Computed values

Compound  Space group  Case  Theory  Remark  Electron effective mass [m0]
Na2SiO3  Cmc2_1  under biaxial strain of -2.4% in the (010) plane  PBEsol+D3  -  0.46
ordered In0.5Ga0.5N  P6_3mc  P = 6 GPa  rSCAN  -  0.11
Y2AlInN4  Cm  -  LDA  -  0.36
ordered W0.5Mo0.5O2  Cm  P = 3 GPa  r²SCAN+rVV10  doubtful  0.64
Al2MoO6  P4_2/mnm  -  r2SCAN  -  1.04
cubic Na2WO4  -  under biaxial strain of +2.4% in the (001) plane  PBE  -  0.57
AlBN2  Cm  -  PBEsol  -  0.78
SnHfSiO6  P2  -  LDA  -  0.76
ordered Hf0.5Ti0.5O2  I4_1md  under biaxial strain of +0.75% in the (001) plane  PBEsol  -  1.24
ordered MoS0.25Se1.75  Pm  +1% axial strain in the [100] direction  GFN1-xTB (tight binding)  doubtful: it relaxed to a cell whose proportions differ from the given one's by over 8%  0.99
Ba2AlTaO6  P4/mmm  under +5.4% shear between [100] and [001]  TPSS  doubtful  0.43
ordered Ge0.25Si0.75O2  C2/m  under biaxial strain of -1% in the (100) plane  PBEsol  -  0.46